{"compound": "monoclinic HfO2", "space_group": "P21/c", "system": "Ir on Hf's site, net spin 3 μB at charge +2 and 2 μB at charge +1, in a metastable form at charge +1", "method": "HISS + one-dimensional multiphonon theory with HSE06 coupling", "remark": "the spin is unsure; the carrier changes its orbital on the way; the host also self-traps holes; such values missed their lab check badly, and real capture can be far faster", "hole capture cross-section σp at 300 K via direct multiphonon emission, defect charge q = +1 before capture [cm²]": 1.3e-18}
{"compound": "wurtzite GaN", "space_group": "P63mc", "system": "Ge on Ga's site next to interstitial H, net spin 1 μB at charge +1 and 0 μB at charge 0, in a metastable form at charge +1", "method": "HISS + one-dimensional multiphonon theory with HSE06 coupling", "remark": "one charge is never the lowest (negative U); the pair isn't bound at some charges; such values missed their lab check badly, and real capture can be far faster", "electron trapping cross-section at 300 K, direct multiphonon mechanism, trap charge +1 before capture [cm²]": 3.2e-15, "hole capture cross-section σp at 300 K via direct multiphonon emission, defect charge q = 0 before capture [cm²]": 1.9e-17}
{"compound": "β-Si3N4", "space_group": "P63/m", "system": "Pt on Si's site, net spin 0 μB at charge 0 and 1 μB at charge -1", "method": "r2SCAN + one-dimensional multiphonon theory with HSE06 coupling", "remark": "a lower electronic state was found; other routes probably dominate; depends on where the coupling is taken; such values missed their lab check badly, and real capture can be far faster", "hole capture cross-section σp at 300 K via direct multiphonon emission, defect charge q = -1 before capture [cm²]": 3.3e-15}
{"compound": "silicon (Si)", "system": "Ge-vacancy complex, spin magnetic moments of 1 and 0 μB in charge states -1 and -2, respectively, metastable in charge state -1", "method": "r2SCAN + one-dimensional multiphonon theory with HSE06 coupling", "remark": "one vibration describes it poorly; one charge would lose its carrier to a band; such values missed their lab check badly, and real capture can be far faster", "electron trapping cross-section at 300 K, direct multiphonon mechanism, trap charge -1 before capture [cm²]": 6.6e-19}
{"compound": "beta-Ga2O3", "space_group": "C2/m", "system": "C on O's site, on the O site with 3 Ga neighbours at a mean 1.87 Å, net spin 0 μB at charge +2 and 1 μB at charge +1, in a metastable form at charge +2", "method": "HSE06 + one-dimensional multiphonon theory", "remark": "one charge is never the lowest (negative U); a lower electronic state was found; the host also self-traps holes; the repulsion is overstated; such values missed their lab check badly, and real capture can be far faster", "hole capture cross-section σp at 300 K via direct multiphonon emission, defect charge q = +1 before capture [cm²]": 3.7e-20, "hole capture cross-section σp at 150 K via direct multiphonon emission, defect charge q = +1 before capture [cm²]": 1.4e-21, "hole capture cross-section σp at 450 K via direct multiphonon emission, defect charge q = +1 before capture [cm²]": 1.6e-19, "hole capture coefficient Cp at 300 K by direct multiphonon capture, initial charge state +1 [cm³/s]": 2.2e-13, "apparent activation energy Eσ for hole capture at charge +1, from the cross-section near 300 K [eV]": 0.10}
{"compound": "4H-silicon carbide", "space_group": "No. 186", "system": "Pd substitutional on Si, h configuration on the Si sublattice, M(q = +2) = 0 μ_B, M(q = +1) = 1 μ_B", "method": "r2SCAN + one-dimensional multiphonon theory with HSE06 coupling", "remark": "other routes probably dominate; such values missed their lab check badly, and real capture can be far faster", "hole capture cross-section σp at 300 K via direct multiphonon emission, defect charge q = +1 before capture [cm²]": 1.1e-20}
{"compound": "IGZO (InGaZnO4)", "space_group": "No. 10", "system": "Au substitutional on Ga, cation-ordered structure, total magnetic moment 0 μB for q = 0 and 1 μB for q = -1", "method": "HSE06 + one-dimensional multiphonon theory", "remark": "such values missed their lab check badly, and real capture can be far faster", "electron trapping cross-section at 300 K, direct multiphonon mechanism, trap charge 0 before capture [cm²]": 3.8e-17, "electron trapping cross-section at 150 K, direct multiphonon mechanism, trap charge 0 before capture [cm²]": 2.1e-18, "electron trapping cross-section at 450 K, direct multiphonon mechanism, trap charge 0 before capture [cm²]": 1.1e-16, "nonradiative electron capture coefficient at 300 K, direct multiphonon emission, for a center initially in charge state 0 [cm³/s]": 8.8e-10, "thermal activation energy of σn near 300 K, electron capture at q = 0 [eV]": 0.08}
{"compound": "ordered Hf0.5Zr0.5O2", "space_group": "No. 7", "system": "Pt substitutional on Hf, spin magnetic moments of 1 and 0 μB in charge states -1 and -2, respectively, metastable in charge state -1", "method": "HISS + one-dimensional multiphonon theory with HSE06 coupling", "remark": "the host also self-traps holes; from an extrapolated curve; other routes probably dominate; near or past the s-wave limit, so it only shows fast capture; depends on where the coupling is taken; such values missed their lab check badly, and real capture can be far faster", "hole capture cross-section σp at 300 K via direct multiphonon emission, defect charge q = -2 before capture [cm²]": 7.1e-19}